First-principles data

The reaction [C4H9S]* + Hf(NMe2)4 → NMe2* + [C4H9S]Hf(NMe2)3 (Hf(NMe2)4 = tetrakis(dimethylamido)hafnium) at a full inhibitor layer of butanethiol (bound by BuSH → C4H9S* + ½ H2; 5.7 per nm²), less one molecule per cell, on bare Ru(0001) (1.57 nm² cell, gas at 10 Pa) was studied in transition-state theory on r2SCAN+rVV10 (remark: not checked against measurements; from a constrained structure, not a true saddle; with estimated vibrations), where its log10 A (s⁻¹), reaction from the adsorbed state, 250 °C equals 8.6 and its log10(k/s⁻¹) from the adsorbed state at 250 °C equals -31.8. Within transition-state theory on r2SCAN+rVV10, the reaction O-H* + Ge2H6 → O-GeH3* + GeH4 on SiO2 (amorphous, dried, strained exposed Si, 1.4 free OH/nm²) (lateral cell area 1.45 nm², under 10 Pa of gas) (remark: this method missed its lab check on sticking probabilities; one patch of a glass that a learned potential made; the slab has a lower form; with estimated vibrations) is found to have a log10 A (s⁻¹), reaction from the adsorbed state, 250 °C of 11.2 and a log10(k/s⁻¹) from the adsorbed state at 250 °C of -9.6. Within transition-state theory on r2SCAN+rVV10, the reaction Mo(MeCp)(CO)2(NO) → Mo(MeCp)(CO)(NO)* + CO* (Mo(MeCp)(CO)2(NO) = dicarbonyl(methylcyclopentadienyl)(nitrosyl)molybdenum) at a full inhibitor layer of acetylacetone (enol) (bound by Hacac → C5H7O2* + ½ H2; 2.7 per nm²) on clean W(110) surface (lateral cell area 1.48 nm², under 10 Pa of gas) (remark: not checked against measurements; from a constrained structure, not a true saddle; the top may be a constrained point on the way into the layer; with estimated vibrations) is found to have a log10 A (s⁻¹), reaction from the adsorbed state, 250 °C of 8.9 and a log10(k/s⁻¹) from the adsorbed state at 250 °C of -13.8. The reaction Ru(C6H6)(chd·H)* + H2 → RuH(C6H6)* + chd·H2 on amorphous Si3N4 with 4.3 NH2 and 4.3 NH per nm², carrying the product of N-H* + Ru(C6H6)(chd) → N-Ru(C6H6)(chd·H)* (lateral cell area 1.16 nm², under 10 Pa of gas) was studied in transition-state theory on r2SCAN+rVV10 (remark: not checked against measurements; a lower path may exist; a spin crossing wasn't calculated; its edge-sharing tetrahedra may be unusually reactive; one patch of a glass that a learned potential made; the precursor's own reaction is doubtful; the slab has a lower form; with estimated vibrations), where its log10 A (s⁻¹), reaction from the adsorbed state, 250 °C equals 11.3 and its log10(k/s⁻¹) from the adsorbed state at 250 °C equals 7.1.